Simulation summary

## Sn2Bi2Te2S3 (space group Cm)
hybrid DFT (HSE06) results
remark: doubtful: it includes the strain energy of another functional's geometry
energy of mixing from Sn2Bi2Te5 and Sn2Bi2S5 in the Cm structure: 32.01 meV/atom